Computed values

The reaction CH3S* + H* → MeSH at a full inhibitor layer of methanethiol (bound by MeSH + OH* → CH3S* + H2O; 4.5 per nm²) on OH-terminated amorphous Al$_{2}$O$_{3}$ (7.2 OH nm⁻²) (A = 1.11 nm² per cell) was studied in transition-state theory on rev-vdW-DF2//r²SCAN+rVV10 (remark: r2SCAN+rVV10 missed its lab check on layers' densities and losses; an unconfirmed saddle; one patch of a glass that a learned potential made; the slab has a lower form; with estimated vibrations), where its Arrhenius activation energy of the forward reaction (250 °C) equals 0.94 eV, its log10 of the rate constant of the forward reaction in s⁻¹ (250 °C) equals 4.4 and its log10 of the reverse rate constant in s⁻¹ (250 °C) equals 11.7.

the gas-phase reaction Ir(Me-amd)3 → Ir(Me-amd)2 + Me-amd (Me-amd: N,N'-dimethylacetamidinato) was studied in PBE0-D3(BJ), where its Ir-N distance to the leaving ligand in the reactant equals 2.061 Å, its total Wiberg-Mayer bond order to the leaving ligand equals 0.94, its Bader charge on the leaving ligand in the reactant equals -0.43 e and its electronic dissociation energy to unrelaxed fragments equals 531 kJ/mol.

gaseous TeBr4 (name: tellurium tetrabromide) was studied in ωB97M-V without VV10//ωB97X-D3(BJ) (remark: not checked against measurements), where its mean static electronic polarizability equals 21.1 Å³.

Within rev-vdW-DF2, N adatom on the Ru(0001) surface with an initial O areal density of 11.8 nm⁻² (in-plane cell area 1.02 nm²) (remark: this method missed its lab check on clean surfaces) is found to have a formation energy (against NH3(g) and H2(g)) of 1.09 eV and a change in adsorption energy from the clean surface (positive if weaker) of 1.46 eV.